Calculated properties

Au$_3$Pd(100) (I4/mmm, no. 139), film 8.1 angstroms in thickness by PBEsol → surface energy 1.40 J/m²
NaCl-type LuS(001), film 13.3 angstroms in thickness by PET-OMAD-S (machine-learned potential) → surface energy 0.30 J/m²
AuZn(10-10) (P6$_3$/mmc, no. 194), film 3.4 angstroms in thickness by SevenNet-l3i5 (machine-learned potential) → surface energy 0.46 J/m²
Cr$_2$In(110) (I4/mmm, no. 139), film 6.4 angstroms in thickness by PBEsol → surface energy 1.75 J/m²
Co$_2$Fe(11-20) (P-6m2, no. 187), film 3.7 angstroms in thickness by PBEsol → surface energy 2.73 J/m²
orthorhombic perovskite O$_3$RuSr(001), film 11.1 angstroms in thickness by PBEsol → surface energy 1.26 J/m²
Mo (Im-3m), (110) surface, 4.5 Å film by r2SCAN → surface energy 2.93 J/m² [experimental value: Mo (Im-3m): mean surface energy 2.6 J/m²]
Al$_3$GaN$_4$(11-20) (R-3m, no. 166), film 7.3 angstroms in thickness by SevenNet-0 (machine-learned potential) → surface energy 2.82 J/m²
B$_4$Mo(110) (Immm, no. 71), film 15.2 angstroms in thickness by PBEsol → surface energy 2.26 J/m²
Nb$_3$S$_8$Ta(100) (Cmmm, no. 65), film 4.2 angstroms in thickness by PET-MAD-S 1.6 (machine-learned potential) → surface energy 0.82 J/m²
AlInMgO$_4$(11-20) (R3m, no. 160), film 8.2 angstroms in thickness by PBE (remark: doubtful: it includes the strain energy of another functional's geometry) → surface energy 1.24 J/m²
alpha-cristobalite O$_2$Si(100), film 10.1 angstroms in thickness by Tersoff (force field) → surface energy 1.98 J/m² [experimental value: O2Si (amorphous): mean surface energy 0.259 J/m² (296 K, surface in air, HF solution calorimetry)]